## coincidence interface of tetragonal MoSi2(110) with two sheets of graphene, commensurate 4:13 surface cells, θ = 13.9°, ε(graphene) = 2.1%, 1.8%
RPBE+D4 results
remark: not checked against measurements; an idealized interface; its dispersion energy is unsure; its electronic or magnetic state is unsure
work of cleaving inside the MoSi2, leaving its interfacial layer attached: 5.58 J/m²

## coincidence interface of tetragonal MoSi2(110) with Ta-terminated WC-type TaN(0001), 4:9 coincidence cell, rotation angle 0.1°, TaN strained by 2.8% and 2.5%
DFT (r2SCAN) results
remark: not checked against measurements; an idealized interface
work of cleaving inside the MoSi2, leaving its interfacial layer attached: 3.77 J/m²

## coincidence interface of tetragonal MoSi2(110) with Ru(0001), heterointerface cell of 7:19 surface cells at 4.2°, Ru lattice strained to fit by 1.6% and 1.3%
r2SCAN+rVV10 results
remark: not checked against measurements; an idealized interface
work of cleaving inside the MoSi2, leaving its interfacial layer attached: 4.32 J/m²